DFT results

Formula  Symmetry  Case  Functional  Remark  Energy relative to zinc blende [meV atom⁻¹]
ZnSe  P63/mmc  -  PBE+D3(BJ)  -  248.6
rock-salt CdS  Fm-3m  started as Pmmn  MACE-MPA-0 (machine-learned potential)  doubtful: it includes the strain energy of another functional's geometry  133.3
wurtzite GaP  P63mc, #186  -  GFN1-xTB (tight binding)  -  7.45